DFT results

| crystal | space group | method | energy of mixing from IrSF and IrSeF in the R3m structure [meV/atom] |
|---|---|---|---|
| Ir2SeSF2 | #6 | vdW-DF3-opt1 | -0.307 |